DFT results

* rhombohedral AlGaSe2Te in R3m, rhombohedral: PBE+D3(BJ) energy of formation -0.5 eV/atom
* monoclinic Fe3Pt2Ni5 in C2/m, monoclinic, ε_biax = +3% in the (001) plane: DFT-PBE (remark: doubtful) density of states within about 0.2 eV of the Fermi level 1.196 states/eV per atom, spin polarisation near the Fermi level -68.61 %, energy relative to the unstrained cell 13.88 meV/atom
* HfMoN in Pmn21, on the lattice of HfTiN: DFT-r2SCAN density of states at the Fermi level 0.519 states/eV per atom
* rhombohedral ordered Ga0.6Al0.4Sb in R3m, rhombohedral: DFT (LDA) calculated band gap 0.4 eV; vs experiment: Ga0.6Al0.4Sb (alloy, F-43m): band gap = 1.16 eV (300 K, cast ingot, p-type 8.6e17 to 2.8e18 cm-3, optical)
* BaSr2Zn3O6 in C2: MACE-MPA-0 (machine-learned potential) bulk modulus 82 GPa
* TiO2-B: MS2 (remark: doubtful: it includes the strain energy of another functional's geometry) energy of formation -3.1 eV/atom; vs experiment: TiO2 (phase not stated): formation enthalpy = -944.7 kJ/mol (298 K)
* Ba2TiPbO6 in P4/mmm: DFT-r2SCAN volume 14 Å³/atom
* tetragonal SrCdF4 in P4/nmm, tetragonal: DFT-PBEsol lowest optical phonon at the zone centre (negative if imaginary) 49.69 cm⁻¹, mean electronic relative permittivity 2.573, long-wavelength refractive index (mean over directions) 1.604, birefringence (extraordinary less ordinary index) -0.007
* tetragonal CuAl in P4/mmm, tetragonal: DFT-PBE density 5.589 g/cm³, mean distance to the nearest neighbour 2.600 Å, lattice constant a 2.906 Å, lattice constant c 3.184 Å, mean distance from the Al site to its 12 nearest neighbours 2.702 Å; vs experiment: CuAl (η, C2/m): density = 5.31 g/cm³
* orthorhombic Nb2O5 in Pmmn, orthorhombic: DFT-PBEsol energy of formation -2.8 eV/atom; vs experiment: Nb2O5 (phase not stated): formation enthalpy = -462.96 kcal/mol (298 K)
* tetragonal LiSc2Ga2 in P4/mbm, tetragonal, ε_biax = -2.4% in the (100) plane: DFT-PBE density of states within about 0.2 eV of the Fermi level 0.774 states/eV per atom, energy relative to the unstrained cell 8.551 meV/atom, mean in-plane stress, positive in tension -2.943 GPa
* cubic perovskite BaMoO3 in Pm-3m, -2% biaxial strain in the (110) plane: MACE-MPA-0 (machine-learned potential) volume 14 Å³/atom
* LaY5O9 in Cm, -0.8% biaxial strain in the (001) plane: HSE06@PBE calculated smallest direct gap 5.748 eV
* VSeTe, two-dimensional crystal: DFT (LDA) largest spin moment on one atom 0.925 μB
* monoclinic TiSnS4 in Pc, monoclinic, ε_biax = +1.2% in the (001) plane: DFT-PBEsol longest distance from Ti to its first shell of neighbours 2.745 Å, strain normal to the (001) plane -0.911 %
* monoclinic ordered Mg0.6Zn0.4O in C2/m, monoclinic, uniaxial strain ε = +1.5% along [001]: DFT-PBEsol longest distance from O to its first shell of neighbours 2.144 Å, mean transverse strain -0.319 %
* TaNbP2 in P3m1: MACE-MPA-0 (machine-learned potential) bulk modulus 156 GPa
* orthorhombic SrF2, strained +1.2% in shear between [001] and [010]: PBE0@PBE calculated band gap 9.9 eV
* InGa3Se4 in P3m1: PET-OMAD-S+D3(BJ) (machine-learned potential) bulk modulus 39 GPa
* cubic NiO in Fm-3m, cubic, ε_biax = +1.5% in the (001) plane: LDA (VWN) (remark: not the ground state) calculated band gap 0.0 eV; vs experiment: unstrained NiO (rock salt, Fm-3m): band gap = 3.7 eV
* stishovite (SiO2) in P42/mnm: DFT-PBE density 4.133 g/cm³, mean distance to the nearest neighbour 1.774 Å, lattice constant a 4.236 Å, lattice constant c 2.690 Å, shortest distance from Si to another atom 1.774 Å; vs experiment: density = 4.28 g/cm³ (stishovite, calculated from X-ray cell), a = 4.18 Å (stishovite, 296 K, X-ray diffraction)
* monoclinic Re2W3S5Se5 in Cm, monoclinic: PBE+D3(BJ) calculated band gap 0.0 eV
* L12 La3In in Pm-3m, -1% biaxial strain in the (110) plane: DFT-PBE density 6.825 g/cm³, mean distance to the nearest neighbour 3.554 Å, shortest distance from La to its first shell of neighbours 3.554 Å, longest distance from La to its first shell of neighbours 3.619 Å, strain normal to the (110) plane 0.802 %
* YHF2 in P4/mmm: DFT-PBE bulk modulus 58 GPa
* AsGa2BN4 in Pm: optB88-vdW mean electron mass 0.42 m_e
* monoclinic Ru2Mo in C2/c, monoclinic: DFT (LDA) density of states within about 0.2 eV of the Fermi level 0.870 states/eV per atom
* tetragonal ordered Hf0.5Ti0.5N in P4/mmm, tetragonal, ε_biax = +2% in the (001) plane: PET-OMAD-S (machine-learned potential) energy relative to the unstrained cell 16.34 meV/atom, mean in-plane stress, positive in tension 11.77 GPa
* alpha′-NaV2O5, under an applied pressure of 3 GPa: DFT-PBE largest spin moment on one atom 0.533 μB
* bcc Sn in Im-3m, at 0.5 GPa: WC density of states at the Fermi level 0.584 states/eV per atom, mean Fermi velocity 15.04 10⁵ m/s, elastic constant C11 49.85 GPa, elastic constant C12 62.31 GPa, elastic constant C44 21.52 GPa
* orthorhombic MnCoNi2 in Pmmm, orthorhombic, keeping the MnCoPt2 lattice: DFT (LDA) density of states within about 0.4 eV of the Fermi level 1.513 states/eV per atom, largest spin moment on one atom 3.466 μB
* Ga3PAs2 in Pmm2, +2% biaxial strain in the (100) plane: DFT-PBEsol volume 22 Å³/atom
* Al3PAs2 in C2221: DFT-HSE06 calculated band gap 2.2 eV